DFT results

LC-ωPBE-D3(BJ)/SMD//B3LYP-D4 with no outer waters run on aqueous conversion of [Zr(C9H6NO)(OH)3(H2O)] (distorted octahedral, singlet, ligand bound by 1 phenolic O and 1 ring N) to [Zr(C9H7NO)(OH)4(H2O)] (octahedral, singlet, ligand bound by 1 phenolic O, protonated at ring N), balanced by liquid water; ligand, in any protonation state: 8-hydroxyquinolinate (remark: not checked against measurements) finished: standard Gibbs energy change at 25 °C = 32.0 kJ/mol
LC-ωPBE-D3(BJ)/SMD//B3LYP-D4 with no outer waters run on aqueous conversion of [La(SO4)(H2O)8]⁺ (capped square antiprismatic, singlet, ligand bound by 1 sulfuryl O) to [La(SO4)(H2O)7]⁺ (square antiprismatic, singlet, ligand bound by 1 sulfuryl O), balanced by liquid water; ligand, in any protonation state: sulfate (remark: not checked against measurements) finished: standard Gibbs energy change at 25 °C = -11.8 kJ/mol
PBE0-D3(BJ)/SMD//B3LYP-D4 with no outer waters run on aqueous conversion of [Sn(C2H6O7P2)(OH)(H2O)]⁻ (distorted seesaw, singlet, ligand bound by 2 phosphoryl O, protonated at alcohol O and phosphoryl O ×2) to [Sn(C2H5O7P2)(H2O)2]⁻ (seesaw, singlet, ligand bound by 2 phosphoryl O, protonated at alcohol O and phosphoryl O), balanced by liquid water; ligand, in any protonation state: 1-hydroxyethane-1,1-diphosphonate (remark: not checked against measurements) finished: standard Gibbs energy change at 25 °C = 4.3 kJ/mol
LC-ωPBE-D3(BJ)/SMD//B3LYP-D4 with no outer waters run on aqueous conversion of [Sn(C2O4)2(H2O)2] (octahedral, singlet, ligand bound by 4 carboxyl O) to [Sn(C2HO4)(C2O4)(OH)(H2O)2] (octahedral, singlet, ligand bound by 3 carboxyl O, protonated at carboxyl O), balanced by liquid water; ligand, in any protonation state: oxalate (remark: not checked against measurements) finished: standard Gibbs energy change at 25 °C = 11.9 kJ/mol